First-principles data

We ran PBE on the potassium lanthanum titanium oxide KLaTi$_2$O$_6$ (Amm2) (+2% uniaxial strain along [001]) and found that its static relative permittivity is 107.
When Zn$_4$TeSe$_2$S (P$\bar{4}$2m) is calculated with PBEsol (remark: doubtful), the static relative permittivity is 11.
When HfSiO$_4$ (Cmmm) (on the lattice of TiSiO4) is calculated with PBEsol, the static relative permittivity is 17. Experiment gives unstrained HfSiO4 (amorphous) a static permittivity of 15.
We ran PBE+D3(BJ) on 2H-WSe$_2$ (at 0.5 GPa) and found that its static relative permittivity is 13. In the lab, WSe2 (P63/mmc) at ambient pressure shows a static permittivity of 9 (along c).